DFT results

GeBiSbTe4, freestanding sheet by HSE06 (remark: doubtful) -> ionization energy 5.4 eV
ordered GaSe0.75S0.25, freestanding sheet by HSEsol -> ionization energy 6.5 eV